Computed values

Mo<sub>2</sub>Ni<sub>3</sub>O<sub>11</sub>Te [C2/m], T/K = 600 / r2SCAN+U / median mean free path of heat carriers: 19 nm / κ-weighted median phonon speed: 2.8 km/s / median lifetime of heat-carrying phonons: 5.9 ps
zinc-blende AsIn [F-43m], T/K = 300 / r2SCAN+rVV10 / median mean free path of heat carriers: 400 nm / κ-weighted median phonon speed: 2.2 km/s / median lifetime of heat-carrying phonons: 170 ps
IPaS<sub>2</sub> [Pmmn], T/K = 300 / r2SCAN+rVV10 / median mean free path of heat carriers: 25 nm / κ-weighted median phonon speed: 1.6 km/s / median lifetime of heat-carrying phonons: 17 ps
LuMnO<sub>3</sub> [Pnma], T/K = 600 / r2SCAN+U / median mean free path of heat carriers: 6.4 nm / κ-weighted median phonon speed: 2.6 km/s / median lifetime of heat-carrying phonons: 2.7 ps
yttrium manganese indium sulfide Y₃MnInS₇ [P6₃], 600 K / r2SCAN meta-GGA / median mean free path of heat carriers: 11 nm / κ-weighted median phonon speed: 2.5 km/s / median lifetime of heat-carrying phonons: 3.9 ps
beta-LiO<sub>5</sub>PV, T/K = 300 / r2SCAN+U / median mean free path of heat carriers: 14 nm / κ-weighted median phonon speed: 3.7 km/s / median lifetime of heat-carrying phonons: 3.5 ps
Se<sub>10</sub>VW<sub>4</sub> [R3m], T/K = 600 / r2SCAN+rVV10 / median mean free path of heat carriers: 75 nm / κ-weighted median phonon speed: 2.5 km/s / median lifetime of heat-carrying phonons: 26 ps
YScO2Se [P21/m], at 300 K / r2SCAN meta-GGA / median mean free path of heat carriers: 29 nm / κ-weighted median phonon speed: 2.9 km/s / median lifetime of heat-carrying phonons: 9.5 ps
Ca<sub>3</sub>O<sub>8</sub>Ta<sub>2</sub> [Cmce], T/K = 300 / r2SCAN meta-GGA / median mean free path of heat carriers: 52 nm / κ-weighted median phonon speed: 2.7 km/s / median lifetime of heat-carrying phonons: 19 ps
rubidium neodymium telluride RbNdTe₄ [P4/nbm], 300 K / r2SCAN+rVV10 / median mean free path of heat carriers: 19 nm / κ-weighted median phonon speed: 1.6 km/s / median lifetime of heat-carrying phonons: 11 ps
Bi<sub>2</sub>MgS<sub>4</sub> [C2/m], T/K = 300 / r2SCAN meta-GGA / median mean free path of heat carriers: 14 nm / κ-weighted median phonon speed: 1.7 km/s / median lifetime of heat-carrying phonons: 9.0 ps
PSSm [Pnma], T/K = 600 / r2SCAN meta-GGA / median mean free path of heat carriers: 17 nm / κ-weighted median phonon speed: 2.6 km/s / median lifetime of heat-carrying phonons: 6.2 ps
Sc6MoO12 [R-3], at 600 K / r2SCAN meta-GGA / median mean free path of heat carriers: 15 nm / κ-weighted median phonon speed: 4.1 km/s / median lifetime of heat-carrying phonons: 2.4 ps
ordered CrSe<sub>1.5</sub>S<sub>0.5</sub> [P3m1], T/K = 600 / r2SCAN+rVV10 / median mean free path of heat carriers: 49 nm / κ-weighted median phonon speed: 2.8 km/s / median lifetime of heat-carrying phonons: 14 ps
α-Co2P2O7 [P21/c], at 300 K / r2SCAN+U / median mean free path of heat carriers: 28 nm / κ-weighted median phonon speed: 3.2 km/s / median lifetime of heat-carrying phonons: 7.3 ps
Lu2Ge2O7 [P41212], at 600 K / r2SCAN meta-GGA / median mean free path of heat carriers: 23 nm / κ-weighted median phonon speed: 2.6 km/s / median lifetime of heat-carrying phonons: 7.1 ps